Simulation summary

pristine Ru(0001) against a methylated amorphous SiO2 model of SiOCH bearing 2.8 Si-CH3 and 1.4 OH groups per nm², initial uptake of (2,4-dimethylpentadienyl)(ethylcyclopentadienyl)ruthenium after the inhibitor (dimethylamino)trimethylsilane (100 Pa; a full layer wherever it stays), P_prec = 10 Pa / transition-state theory on rev-vdW-DF2//r2SCAN+rVV10 (no better than guessing on published processes) (remark: this method missed its lab check on sticking probabilities; first steps on ideal surfaces, not a film's selectivity; one patch of a glass that a learned potential made; the slab may have a lower form; this approach missed its lab check on selectivity; uptake on Ru(0001) may be too high; uptake on SiOCH is rough) / log10[uptake rate on Ru(0001) / uptake rate on SiOCH] at 150 °C 9.8 / log10[uptake rate on Ru(0001) / uptake rate on SiOCH] at 250 °C 7.2 / log10[uptake rate on Ru(0001) / uptake rate on SiOCH] at 350 °C 6.0